First-principles data

Crystal  Space group  Functional  Remark  Total energy per atom referenced to the zinc-blende (B3) structure [meV/atom]
SiGe  P-6m2  r²SCANh  doubtful: it includes the strain energy of another functional's geometry  12.06
NiAs-type AlAs  P6_3/mmc  sX-LDA  doubtful: it includes the strain energy of another functional's geometry  291.3
GaAs  P63/mmc  GFN1-xTB (tight binding)  -  255.2
GaSb  P4_2/mnm  MS2  doubtful: it includes the strain energy of another functional's geometry  81.65
CdO  R3m  r2SCAN  -  -8.64
cadmoselite (CdSe)  -  PBEsol  -  1.06
BAs  Fm-3m  WC  doubtful: it includes the strain energy of another functional's geometry  846.4
BeO  P4_2/mnm  RPA@r²SCAN  -  15.02
NaCl-type GaP  -  RPA@r²SCAN  -  493.0
wurtzite MgSe  -  MACE-MPA-0+D3(BJ) (machine-learned potential)  -  -1.44
BeSe  P-3m1  SevenNet-l3i5+D3(BJ) (machine-learned potential)  -  87.29
InP  P42/mnm  Vashishta (force field)  -  88.32